Relaxed structures from a DFT study of interstitial Mg at the perfect screw dislocation in BN (F-43m)

They can include metastable forms and reference structures, such as a clean host or a free molecule. Learned potentials proposed many of the starting structures, and made any amorphous part.

The defect in the dipole's cell (B288MgN288, charge -2), relaxed in r2SCAN:
577
Lattice="13.5706 -12.5353 1.2763 13.1723 12.5353 -1.2763 0 0 10.2107" pbc="T T T"
B 9.387 6.491 -0.498
N 9.394 8.029 -0.484
N 10.885 3.875 -0.36
B 18.263 6.563 -0.408
B 10.876 8.563 -0.368
N 15.323 3.918 -0.268
B 12.364 4.407 -0.316
B 16.792 4.458 -0.311
N 12.36 5.965 -0.345
N 16.789 6.025 -0.345
B 13.833 6.506 -0.316
N 13.831 8.066 -0.296
B 15.295 8.611 -0.283
N 10.887 10.101 -0.292
N 13.876 1.81 -0.156
B 15.338 2.35 -0.185
N 15.283 10.177 -0.209
B 12.322 10.658 -0.197
N 12.471 -0.3 0.03
B 9.508 0.192 0.013
B 13.915 0.241 -0.019
B 25.046 0.168 -0.013
B 2.742 0.274 0.017
B 7.051 0.389 0.241
N 2.706 1.843 0.168
B 4.156 2.394 0.248
N 11.045 -2.405 0.26
N 8.154 -0.384 0.254
N 4.159 3.948 0.337
N 19.968 -2.327 0.424
B 5.638 4.477 0.449
N 9.572 -4.481 0.476
B 19.963 -3.889 0.481
B 8.085 -1.856 0.493
N 7.132 1.864 0.5
N 21.974 3.954 0.63
B 7.138 6.538 0.583
N 8.067 -6.504 0.662
B 21.52 -1.849 0.712
B 20.361 0.441 0.675
B 21.919 2.399 0.702
B 6.574 -3.89 0.785
N 6.574 -2.329 0.825
B 8.652 2.33 0.786
N 8.644 3.888 0.755
N 10.133 5.957 0.828
N 19.002 6.054 0.835
N 5.09 -4.412 0.879
N 21.668 -0.277 0.873
N 20.45 1.967 0.883
B 10.136 4.404 0.855
B 18.993 4.498 0.876
B 11.617 6.484 0.904
B 16.048 6.535 0.949
N 11.621 8.034 0.924
N 13.11 3.89 0.995
N 17.526 3.952 0.963
B 14.582 4.43 0.996
N 14.576 5.994 0.965
N 16.044 8.101 0.966
B 13.087 8.58 0.985
B 3.56 -1.812 1.079
N 11.664 1.788 1.078
N 16.072 1.839 1.119
B 13.127 2.326 1.079
B 17.532 2.378 1.054
N 13.084 10.14 1.06
B 14.528 10.691 1.105
N 25.867 -0.314 1.228
N 3.508 -0.239 1.246
N 10.29 -0.324 1.346
N 14.653 -0.276 1.298
N 19.047 -0.219 1.266
B 0.547 0.233 1.279
B 11.718 0.216 1.266
B 4.926 0.322 1.327
B 16.098 0.264 1.258
B 14.702 -1.843 1.428
N 11.812 -10.772 1.519
B 13.286 -10.226 1.493
N 13.245 -2.385 1.47
N 17.688 -2.335 1.524
B 10.299 -1.881 1.534
B 19.169 -1.764 1.529
N 4.909 1.877 1.52
N 13.284 -8.649 1.574
B 14.759 -8.106 1.568
N 14.758 -6.54 1.592
B 16.236 -5.997 1.607
N 11.793 -4.481 1.617
N 16.229 -4.438 1.58
B 13.263 -3.947 1.554
B 17.714 -3.895 1.611
B 24.213 2.289 1.625
B 10.305 -8.118 1.748
N 10.313 -6.558 1.744
N 19.215 -6.51 1.744
B 11.794 -6.042 1.653
N 8.837 -2.415 1.715
B 6.367 2.411 1.7
N 20.715 -4.444 1.843
B 8.827 -3.944 1.796
N 22.671 1.836 1.837
N 6.39 3.945 1.773
B 7.888 4.439 1.939
N 7.891 5.99 1.929
B 7.315 -5.971 2
N 7.325 -4.423 1.987
B 22.216 -3.951 2.007
N 22.232 -2.407 2.049
B 22.406 0.256 2.007
B 21.227 4.483 1.97
B 9.385 6.497 2.049
N 19.74 3.985 2.114
B 18.263 6.567 2.148
N 9.39 8.043 2.056
B 4.342 -3.895 2.209
B 23.705 -1.876 2.239
N 9.43 1.774 2.226
B 19.741 2.41 2.199
N 10.885 3.875 2.192
B 12.364 4.406 2.236
B 16.792 4.46 2.245
N 12.36 5.963 2.205
N 16.788 6.027 2.211
B 13.834 6.505 2.236
B 10.876 8.561 2.174
N 10.885 10.107 2.243
N 4.327 -2.325 2.282
B 5.792 -1.791 2.253
N 18.276 1.871 2.33
B 10.901 2.309 2.277
N 15.322 3.92 2.288
N 13.833 8.066 2.255
B 15.297 8.611 2.27
N 15.285 10.177 2.343
B 12.336 10.659 2.347
N 13.876 1.811 2.399
B 15.338 2.352 2.371
N 1.324 -0.275 2.513
N 23.707 -0.321 2.501
N 5.703 -0.204 2.528
B 13.913 0.241 2.536
B 25.105 0.216 2.534
B 18.32 0.286 2.49
N 12.47 -0.3 2.584
N 16.849 -0.248 2.56
B 9.508 0.193 2.566
B 2.752 0.276 2.567
N 14.07 -10.726 2.713
B 15.523 -10.179 2.743
N 15.457 -2.36 2.742
B 12.501 -1.865 2.725
B 16.921 -1.811 2.725
N 2.714 1.846 2.716
N 15.513 -8.613 2.829
N 14.008 -4.462 2.839
B 15.482 -3.921 2.824
N 11.045 -2.404 2.813
N 8.154 -0.383 2.807
B 7.051 0.39 2.793
B 4.16 2.396 2.799
B 12.537 -8.132 2.887
B 16.983 -8.069 2.878
N 12.537 -6.561 2.905
N 16.984 -6.512 2.904
B 14.014 -6.025 2.87
N 18.467 -4.419 2.945
B 11.05 -3.958 2.906
N 4.161 3.95 2.888
N 11.052 -8.658 2.953
B 18.469 -5.977 2.972
N 9.572 -4.477 3.03
B 19.964 -3.885 3.034
N 19.968 -2.322 2.972
B 8.085 -1.854 3.047
B 5.639 4.477 3.001
B 9.566 -6.023 3.07
N 7.132 1.865 3.052
B 7.137 6.538 3.135
N 8.069 -6.503 3.214
B 21.494 -1.83 3.246
B 21.975 2.394 3.157
N 21.991 3.951 3.165
B 6.574 -3.886 3.341
N 21.615 -0.282 3.326
B 8.651 2.331 3.338
N 8.644 3.889 3.306
N 5.089 -4.408 3.435
N 6.574 -2.325 3.38
N 20.48 1.927 3.427
B 10.135 4.406 3.406
B 19.008 4.493 3.416
N 10.13 5.96 3.376
N 19.007 6.051 3.385
N 13.109 3.891 3.548
N 17.534 3.952 3.514
B 14.581 4.431 3.549
N 14.575 5.994 3.518
B 11.615 6.484 3.453
B 16.047 6.536 3.502
N 11.619 8.031 3.467
N 16.043 8.102 3.519
B 13.085 8.58 3.534
B 3.562 -1.811 3.632
N 11.663 1.788 3.631
B 13.126 2.327 3.632
B 17.551 2.379 3.6
N 13.084 10.139 3.605
N 16.083 1.84 3.67
B 14.529 10.692 3.657
N 14.662 -0.274 3.848
N 25.895 -0.307 3.762
N 3.511 -0.238 3.798
N 19.004 -0.239 3.787
B 0.573 0.239 3.825
B 11.718 0.217 3.82
B 16.114 0.268 3.8
N 10.29 -0.323 3.9
B 22.947 0.2 3.888
B 4.928 0.323 3.881
B 20.402 0.412 3.927
N 11.864 -10.743 4.05
B 13.318 -10.208 4.035
N 13.249 -2.382 4.022
B 14.708 -1.84 3.979
N 13.299 -8.637 4.123
B 14.766 -8.098 4.119
N 14.762 -6.535 4.143
N 16.23 -4.437 4.131
B 13.265 -3.944 4.106
N 17.683 -2.341 4.075
B 10.299 -1.881 4.087
B 19.151 -1.779 4.075
N 4.909 1.877 4.073
B 11.797 -6.038 4.206
B 16.238 -5.995 4.159
N 11.795 -4.478 4.17
B 17.712 -3.897 4.163
N 22.813 1.801 4.212
B 10.313 -8.113 4.298
N 10.318 -6.553 4.296
N 19.215 -6.51 4.295
B 8.827 -3.943 4.35
N 8.837 -2.414 4.269
B 6.366 2.411 4.254
N 6.388 3.944 4.326
N 20.712 -4.447 4.392
B 7.323 -5.978 4.547
N 7.327 -4.424 4.54
B 7.887 4.439 4.492
B 21.251 4.468 4.502
N 7.888 5.988 4.481
B 22.212 -3.947 4.555
N 22.231 -2.416 4.593
B 9.381 6.497 4.6
N 9.386 8.037 4.608
B 19.773 2.444 4.726
N 10.883 3.876 4.744
N 19.752 3.99 4.659
B 18.265 6.563 4.697
B 10.874 8.553 4.723
B 4.342 -3.894 4.762
N 4.327 -2.325 4.836
B 23.719 -1.921 4.788
B 5.792 -1.79 4.807
N 9.429 1.774 4.778
B 10.9 2.31 4.829
N 15.324 3.92 4.839
B 12.363 4.407 4.788
B 16.795 4.459 4.793
N 12.358 5.964 4.757
N 16.789 6.026 4.762
B 13.832 6.506 4.788
N 13.83 8.066 4.806
B 15.295 8.612 4.822
N 10.884 10.075 4.782
N 18.293 1.874 4.882
B 15.342 2.352 4.921
N 15.283 10.177 4.895
B 12.328 10.653 4.9
N 23.765 -0.37 4.966
B 18.298 0.282 5.038
N 13.878 1.811 4.951
N 1.329 -0.275 5.064
N 12.472 -0.299 5.136
N 5.703 -0.204 5.083
N 16.847 -0.247 5.117
B 9.508 0.193 5.119
B 13.917 0.242 5.087
B 25.168 0.199 5.083
B 2.752 0.277 5.121
N 14.095 -10.721 5.257
B 15.534 -10.176 5.294
N 15.459 -2.359 5.295
B 12.502 -1.864 5.277
B 16.924 -1.813 5.28
B 7.05 0.39 5.347
N 2.713 1.845 5.273
B 11.108 -10.22 5.417
N 15.518 -8.61 5.381
B 12.552 -8.12 5.439
B 16.984 -8.068 5.43
B 14.018 -6.021 5.422
N 14.011 -4.459 5.392
B 15.483 -3.92 5.377
N 11.046 -2.403 5.366
N 8.154 -0.383 5.36
B 4.157 2.395 5.354
N 4.159 3.948 5.442
N 11.082 -8.643 5.498
N 12.546 -6.554 5.457
N 16.984 -6.512 5.456
B 18.467 -5.979 5.525
N 18.463 -4.425 5.497
B 11.051 -3.958 5.459
N 19.96 -2.343 5.521
B 9.571 -6.025 5.621
N 9.574 -4.477 5.583
B 19.957 -3.892 5.584
B 8.085 -1.855 5.6
B 20.477 0.39 5.608
N 7.13 1.865 5.605
B 22.081 2.342 5.629
B 5.637 4.475 5.554
N 22.027 3.917 5.692
B 7.133 6.533 5.688
N 8.078 -6.511 5.763
B 21.495 -1.867 5.833
B 6.575 -3.89 5.893
N 6.574 -2.327 5.933
B 8.65 2.331 5.891
N 8.643 3.888 5.859
N 10.13 5.957 5.929
N 19.009 6.047 5.935
N 5.09 -4.41 5.987
N 21.623 -0.429 6.031
N 20.552 1.926 5.96
B 10.134 4.405 5.958
B 19.009 4.491 5.959
B 11.614 6.483 6.006
N 11.619 8.026 6.021
B 17.553 2.378 6.144
N 13.109 3.892 6.1
N 17.536 3.95 6.063
B 14.581 4.431 6.1
N 14.574 5.995 6.07
B 16.046 6.536 6.053
N 16.042 8.101 6.072
B 13.082 8.579 6.087
B 3.56 -1.811 6.186
B 23.059 0.065 6.229
N 11.663 1.789 6.183
N 16.084 1.84 6.22
B 13.126 2.327 6.184
N 13.081 10.135 6.158
B 14.523 10.69 6.21
N 25.903 -0.321 6.311
N 19.083 -0.221 6.34
N 14.661 -0.274 6.4
N 3.51 -0.239 6.353
B 0.564 0.233 6.386
B 11.718 0.217 6.371
B 4.926 0.322 6.435
B 16.112 0.267 6.353
B 14.707 -1.84 6.53
N 10.29 -0.323 6.452
N 11.917 -10.752 6.575
B 13.339 -10.21 6.582
N 13.248 -2.383 6.575
N 17.688 -2.336 6.627
B 10.299 -1.881 6.639
B 19.175 -1.771 6.626
N 22.953 1.702 6.59
N 4.907 1.877 6.628
N 13.307 -8.636 6.676
B 14.768 -8.098 6.673
N 14.764 -6.534 6.697
B 16.238 -5.996 6.712
N 11.796 -4.478 6.723
N 16.23 -4.436 6.684
B 13.265 -3.944 6.659
B 17.713 -3.897 6.715
B 10.331 -8.12 6.844
N 10.323 -6.556 6.847
N 19.212 -6.515 6.849
B 11.8 -6.038 6.759
N 8.837 -2.416 6.822
B 6.365 2.41 6.807
N 20.706 -4.459 6.947
B 8.828 -3.946 6.901
N 6.387 3.942 6.88
B 7.886 4.437 7.045
B 21.243 4.443 7.043
N 7.888 5.984 7.036
B 7.327 -5.987 7.094
N 7.329 -4.431 7.091
B 22.211 -3.962 7.12
N 22.221 -2.453 7.174
N 19.752 3.973 7.199
B 9.384 6.49 7.156
B 18.264 6.562 7.246
N 9.391 8.022 7.168
B 4.341 -3.896 7.314
B 23.704 -1.908 7.342
N 9.429 1.774 7.331
B 19.751 2.427 7.278
N 10.884 3.876 7.297
B 12.363 4.408 7.341
B 16.794 4.458 7.343
N 12.358 5.965 7.312
N 16.789 6.025 7.313
B 13.831 6.507 7.342
B 10.876 8.551 7.277
N 10.893 10.068 7.339
N 4.325 -2.326 7.388
B 5.791 -1.792 7.359
N 23.732 -0.447 7.416
N 18.295 1.867 7.426
B 10.9 2.31 7.382
N 15.323 3.919 7.39
N 13.829 8.066 7.361
B 15.293 8.611 7.375
N 15.28 10.176 7.45
Mg 21.598 0.731 7.5
N 13.877 1.811 7.502
B 15.34 2.351 7.47
B 12.322 10.652 7.452
N 1.323 -0.278 7.621
N 5.702 -0.205 7.636
B 13.915 0.241 7.638
B 18.333 0.285 7.569
N 12.471 -0.3 7.688
N 16.856 -0.247 7.657
B 9.507 0.192 7.671
B 25.052 0.159 7.663
B 2.747 0.275 7.676
N 14.079 -10.728 7.822
N 15.456 -2.36 7.846
B 12.501 -1.865 7.829
B 16.92 -1.815 7.825
N 2.707 1.843 7.829
B 11.127 -10.261 7.943
B 15.523 -10.179 7.855
N 15.514 -8.614 7.937
N 14.009 -4.461 7.945
B 15.481 -3.923 7.929
N 11.045 -2.405 7.919
N 8.153 -0.384 7.912
B 7.05 0.389 7.9
B 4.155 2.394 7.908
B 12.546 -8.13 7.994
B 16.981 -8.072 7.985
N 12.544 -6.559 8.011
N 16.981 -6.516 8.01
B 14.016 -6.025 7.976
B 11.05 -3.961 8.011
N 4.157 3.947 7.996
N 11.079 -8.657 8.051
B 18.463 -5.984 8.077
N 9.573 -4.483 8.135
N 18.457 -4.433 8.051
B 19.949 -3.903 8.135
N 19.939 -2.359 8.08
B 5.636 4.475 8.108
B 9.572 -6.035 8.169
B 8.085 -1.856 8.152
N 7.13 1.864 8.158
B 7.134 6.533 8.242
N 8.08 -6.531 8.31
N 21.991 3.94 8.283
B 6.575 -3.892 8.442
B 21.471 -1.898 8.408
B 8.651 2.331 8.444
N 8.643 3.888 8.413
N 5.09 -4.411 8.538
N 6.574 -2.329 8.484
B 10.136 4.404 8.513
B 18.999 4.494 8.515
N 10.132 5.956 8.487
N 19.006 6.046 8.483
N 20.439 1.966 8.568
B 21.808 2.535 8.649
N 17.532 3.948 8.613
N 14.575 5.994 8.623
B 11.615 6.486 8.563
B 16.047 6.535 8.605
N 11.618 8.033 8.583
N 16.043 8.1 8.624
B 13.082 8.581 8.644
B 3.558 -1.812 8.739
N 11.663 1.788 8.735
B 13.126 2.326 8.736
B 17.541 2.376 8.698
N 13.109 3.891 8.653
B 14.581 4.43 8.652
N 13.078 10.137 8.719
N 21.447 -0.492 8.822
N 16.079 1.837 8.768
B 14.52 10.69 8.765
N 14.66 -0.276 8.949
N 18.938 -0.273 8.922
N 25.883 -0.33 8.868
N 3.506 -0.24 8.907
B 0.544 0.226 8.934
B 11.718 0.216 8.924
B 16.109 0.266 8.899
N 10.29 -0.324 9.004
B 4.924 0.321 8.988
N 13.247 -2.385 9.127
B 14.705 -1.842 9.083
N 11.834 -10.777 9.171
B 13.292 -10.229 9.157
N 13.29 -8.649 9.234
B 14.759 -8.107 9.228
N 16.224 -4.445 9.238
B 13.264 -3.947 9.212
N 17.666 -2.358 9.185
B 10.299 -1.882 9.191
B 19.123 -1.814 9.181
B 20.276 0.232 9.245
N 4.907 1.876 9.18
N 14.758 -6.542 9.251
B 11.797 -6.044 9.311
B 16.233 -6.001 9.266
N 11.793 -4.483 9.276
B 17.702 -3.909 9.269
B 24.205 2.271 9.284
B 10.328 -8.135 9.398
N 10.316 -6.567 9.4
N 19.212 -6.515 9.403
N 8.836 -2.417 9.373
B 6.365 2.41 9.36
N 6.388 3.943 9.432
N 20.71 -4.458 9.505
B 8.828 -3.948 9.451
N 22.671 1.8 9.529
B 7.321 -5.986 9.644
N 7.328 -4.433 9.64
B 7.888 4.438 9.598
N 7.89 5.987 9.59
B 22.222 -3.974 9.677
N 22.246 -2.471 9.731
B 21.203 4.507 9.658
B 22.471 0.092 9.796
N 19.723 4 9.772
B 4.341 -3.896 9.865
N 4.326 -2.327 9.94
B 23.724 -1.907 9.864
B 5.791 -1.792 9.911
N 9.43 1.773 9.884
B 10.901 2.309 9.935
B 19.688 2.449 9.879
N 23.767 -0.452 9.994
N 18.254 1.87 9.991
N 1.312 -0.278 10.176
N 16.82 -0.254 10.232
N 5.702 -0.205 10.187
B 18.248 0.268 10.163
N 14.063 -10.732 10.379
B 15.515 -10.182 10.407
N 15.451 -2.365 10.402
B 12.501 -1.866 10.382
B 16.911 -1.822 10.39
N 15.509 -8.616 10.49
B 12.535 -8.139 10.547
B 16.98 -8.071 10.537
B 14.012 -6.029 10.529
N 14.006 -4.465 10.498
B 15.478 -3.926 10.484
N 11.05 -8.669 10.614
N 12.536 -6.566 10.564
N 16.981 -6.514 10.563
B 18.467 -5.98 10.631
N 18.464 -4.423 10.604
B 11.05 -3.961 10.563
B 9.57 -6.028 10.725
